Simulation summary

Crystal, Symmetry, Functional, Result
Ta12O29(PO4), No. 5, r²SCAN, main component Vzz of the EFG tensor at P 2.00 ×10²¹ V/m²; P quadrupolar asymmetry parameter ηQ 0.28
BaNi2Ga2, No. 70, r²SCAN, main component Vzz of the EFG tensor at Ba -10.3 ×10²¹ V/m²; Ba quadrupolar asymmetry parameter ηQ 0.92; Ba quadrupolar coupling constant CQ (absolute value) 58.8 MHz; max. NQR freq. (Ba) 33.3 MHz; main component Vzz of the EFG tensor at Ni 1.04 ×10²¹ V/m²; Ni quadrupolar asymmetry parameter ηQ 0.87
BaLaGaSe4, No. 11, r2SCAN+rVV10, main component Vzz of the EFG tensor at Ba -5.25 ×10²¹ V/m²; Ba quadrupolar asymmetry parameter ηQ 0.51; Ba quadrupolar coupling constant CQ (absolute value) 29.9 MHz; max. NQR freq. (Ba) 15.6 MHz; main component Vzz of the EFG tensor at La -9.34 ×10²¹ V/m²; La quadrupolar asymmetry parameter ηQ 0.98
Sc4Sb2O, No. 139, r²SCAN, main component Vzz of the EFG tensor at Sb 0.18 ×10²¹ V/m²; Sb quadrupolar asymmetry parameter ηQ 0.00; Sb quadrupolar coupling constant CQ (absolute value) 2.32 MHz; max. NQR freq. (Sb) 0.695 MHz; main component Vzz of the EFG tensor at O 4.01 ×10²¹ V/m²; O quadrupolar asymmetry parameter ηQ 0.00
NiPd2Zn9, No. 2, r²SCAN, main component Vzz of the EFG tensor at Ni -3.02 ×10²¹ V/m²; Ni quadrupolar asymmetry parameter ηQ 0.23; Ni quadrupolar coupling constant CQ (absolute value) 11.8 MHz; max. NQR freq. (Ni) 5.96 MHz; main component Vzz of the EFG tensor at Pd -3.88 ×10²¹ V/m²; Pd quadrupolar asymmetry parameter ηQ 0.56
VMn4Co10Si5, R-3m, r²SCAN, main component Vzz of the EFG tensor at V -0.25 ×10²¹ V/m²; V quadrupolar asymmetry parameter ηQ 0.00; V quadrupolar coupling constant CQ (absolute value) 0.314 MHz; max. NQR freq. (V) 0.067 MHz
SrPdO3, No. 186, r²SCAN, main component Vzz of the EFG tensor at Sr 2.52 ×10²¹ V/m²; Sr quadrupolar asymmetry parameter ηQ 0.00; Sr quadrupolar coupling constant CQ (absolute value) 18.6 MHz; max. NQR freq. (Sr) 3.10 MHz; main component Vzz of the EFG tensor at O -12.8 ×10²¹ V/m²; O quadrupolar asymmetry parameter ηQ 0.21
Cs4Rb2SbAs, P-6m2, r2SCAN+rVV10, main component Vzz of the EFG tensor at Sb 2.56 ×10²¹ V/m²; Sb quadrupolar asymmetry parameter ηQ 0.00; Sb quadrupolar coupling constant CQ (absolute value) 33.6 MHz; max. NQR freq. (Sb) 10.1 MHz; main component Vzz of the EFG tensor at As -0.90 ×10²¹ V/m²; As quadrupolar asymmetry parameter ηQ 0.00